Computed values

## Co₄PtIn₅ [P4/mmm, No. 123]
DFT-r2SCAN results
magnetization M: 0.00 μB/atom

## Ra₂CuHgO₄ [P4/mmm, No. 123]
r²SCAN+U results
magnetization M: 0.00 μB/atom

## K2CrNp2Se6 [C2/m]
r²SCAN+rVV10 results
magnetization M: 0.91 μB/atom

## Ti₁₀AuSn₆ [P-31m, No. 162]
DFT-r2SCAN results
magnetization M: 0.31 μB/atom